Calculated properties

MoNb3C2N2 in P4/mmm by HSE06 -> average volume per atom 11 Å^3/atom